Calculated properties

## Si(100)-(2×1), with one H on each dimer atom, band of the umbrella of CH3 bonded to O (mixed with the antisymmetric deformation of CH3 bonded to O; 3 modes per cell) at the reacting site after the step Si-H* + Si(nPr)(OMe)3 → Si-Si(nPr)(OMe)2* + MeOH, 1.2 nm² cell
rev-vdW-DF2 results
remark: not checked against measurements; the product may have lower forms
infrared band strength per cell for out-of-plane polarisation: 1.2 km/mol

## a-SiO2 surface at a coverage of 4.1 OH/nm², band of the bend of OH bonded to Si (mixed with the Si-O stretch of OH bonded to Si; motion of the slab's own bonds; the 3rd highest in wavenumber of 3 such; one mode per cell) at the reacting site before the step O-H* + O-SiMe2(NMe2)* → (O)2SiMe2* + HNMe2 (earlier: SiMe2(NMe2)2 binds at O-H and loses NMe2 as HNMe2), in-plane cell area of 1.5 nm²
PBEsol results
remark: not checked against measurements; one small patch, and a learned potential made the glass
infrared band strength per cell for out-of-plane polarisation: 0.1 km/mol